DFT results

| crystal | space group | theory | remark | net moment [μB/atom] |
|---|---|---|---|---|
| TiW$_{2}$O$_{7}$ | Pc | r2SCAN+U+rVV10 | - | 0.0 |
| Na$_{3}$In$_{3}$Sn$_{5}$ | P$\bar{4}$3m | r2SCAN+rVV10 | - | 0.0 |
| Mn4N3 | P4/mmm | r2SCAN | - | 0.1 |
| Bi2FeO6 | P-3 | r2SCAN+U | - | 0.0 |
| Zn$_{3}$SnSe$_{5}$ | C222$_{1}$ | r2SCAN+rVV10 | - | 0.0 |
| PtZrO$_{4}$ | P2$_{1}$/c | r2SCAN | - | 0.0 |
| AgMn(SeO4)2 | P-1 | HSE06 | - | 0.0 |
| Mn2GaGe | I4mm | r2SCAN | - | 0.0 |
| ZrIBr | R3m | r2SCAN+D4 | - | 0.0 |
| Sn$_{4}$PoSe$_{3}$ | Pm$\bar{3}$m | r2SCAN+rVV10 | - | 0.0 |
| Fe$_{5}$S$_{8}$ | P2 | r2SCAN+rVV10 | - | 0.3 |
| Cu$_{4}$MgO$_{3}$ | Pm | r2SCAN | - | 0.0 |
| AgAsSe | Pnma | r2SCAN+rVV10 | - | 0.0 |
| NaSr$_{6}$Ni$_{3}$O$_{12}$ | R32 | r2SCAN+U | - | 0.0 |
| Y5N4 | P-1 | r2SCAN | - | 0.0 |
| Pt$_{3}$Cr$_{3}$Te$_{4}$ | Cmmm | r2SCAN | - | 0.5 |
| Cs$_{2}$EuO$_{2}$ | Pbcn | r2SCAN | - | 0.0 |
| AgAlZrS$_{4}$ | Imma | r2SCAN | - | 0.0 |
| Zn3CoTe5 | P3 | r2SCAN+rVV10 | - | 0.0 |
| inverse spinel magnesium gallate | Imma | r2SCAN | - | 0.0 |
| TcN2 | P21/c | r2SCAN | - | 0.0 |
| CuFeO(OH)$_{2}$F | P1 | r2SCAN+U+rVV10 | the magnetic order is undecided | 0.0 |
| TlTcO$_{3}$ | Pm$\bar{3}$m | r2SCAN | - | 0.0 |
| CoFe$_{3}$In$_{3}$O$_{10}$ | R3m | r2SCAN+U | - | 0.0 |
| ZnAl2Se4 | I4122 | r2SCAN | - | 0.0 |
| Ge3N4 | Pnma | r2SCAN | - | 0.0 |
| cobalt monoboride (CoB) | Pnma | r2SCAN | - | 0.0 |
| Li2Mn(O2)3 | R-3 | r2SCAN+U | - | 0.0 |
| Nb$_{2}$VS$_{4}$ | Pbcm | r2SCAN+rVV10 | - | 0.0 |
| Ag3(SeO4)F | P-43m | r2SCAN | - | 0.0 |
| LaZrO$_{2}$ | C2/m | r2SCAN | the magnetic order is undecided | 0.0 |
| La$_{7}$Mo$_{7}$O$_{30}$ | R$\bar{3}$ | r2SCAN+U | the magnetic order is undecided | 0.1 |